[PBE] Sn2SiGeSe8, sheet: unit-cell edge length a = 7.449 Å, lattice parameter b = 12.92 Å, average nearest-neighbour interatomic distance = 2.568 Å, thickness between the outermost atoms = 3.138 Å, mean interatomic distance between selenium and its 3 nearest neighbouring atoms = 2.645 Å
[LDA] alpha-molybdenum disilicide, (001) slab, 3.9 Å thick film: work function φ = 4.7 eV; vs measured: MoSi2 (I4/mmm): work function 4.5 eV (approximate mid-value of reported values)
[PBEsol+D3] monoclinic CdHgZn2Se4 (space group No. 6) (remark: doubtful: the gap is so narrow that the bands may be inverted): direction-averaged hole mass mh (harmonic mean) = 0.072 mₑ
[PBE] tetragonal ordered PbS0.5Se0.5 (space group No. 99), (110) slab, 12.3 Å thick film: surface energy = 0.1 J/m²